Calculated properties

crystal & space group & case & theory & density of states within about 0.2 eV of the Fermi level [states/eV per atom] \\
\hline
(0001)-oriented Sc₄Ir₂Rh surface & R3̄m, No. 166 & 21.9 Å film & optB88-vdW & 0.521 \\